When orthorhombic ZrTiH$_{2}$ (Pmmm, #47) is calculated with LAK (remark: doubtful: it includes the strain energy of another functional's geometry), the formation energy is -0.40 eV per atom.
We ran SevenNet-l3i5 (machine-learned potential) on rhombohedral PbSnO$_{3}$ (R3c, #161) and found that its formation energy is -1.39 eV per atom.
When tetragonal Pb$_{2}$HfSnO$_{6}$ (P4mm, #99) is calculated with MACE-MPA-0 (machine-learned potential), the formation energy is -2.13 eV per atom.
When C15 HfZn$_{2}$ (Fd$\bar{3}$m, #227) is calculated with PET-OMat-S (machine-learned potential), the formation energy is -0.22 eV per atom.
We ran PBE+U on tetragonal ReCr$_{2}$O$_{6}$ (P4$_{2}$/mnm, #136) and found that its formation energy is -2.21 eV per atom.
When orthorhombic Ag$_{3}$In$_{3}$SnSb (Pmm2, #25) is calculated with vdW-DF-cx (remark: doubtful: it includes the strain energy of another functional's geometry), the formation energy is 0.09 eV per atom.
When monoclinic AlGaNAs (Cm, #8) is calculated with PBEsol+D3(BJ) (remark: doubtful: it includes the strain energy of another functional's geometry), the formation energy is -0.29 eV per atom.
When KScNiF6 (Imma) is calculated with PBE+U, the formation energy is -3.37 eV per atom.
We ran PET-OMAD-S (machine-learned potential) on tetragonal Cu$_{4}$BN$_{2}$Cl (P4/mmm, #123) and found that its formation energy is 0.10 eV per atom.
When tetragonal Li$_{3}$SbTe$_{4}$ (I$\bar{4}$2m, #121) is calculated with PW91 (remark: doubtful: it includes the strain energy of another functional's geometry), the formation energy is -0.53 eV per atom.
When trigonal Sn$_{2}$Pt$_{2}$S$_{7}$Se (P3m1, #156) is calculated with rev-vdW-DF2, the formation energy is -0.46 eV per atom.
When orthorhombic TiTaNbAl$_{9}$ (Fmm2, #42) is calculated with DFT (r2SCAN), the formation energy is -0.44 eV per atom.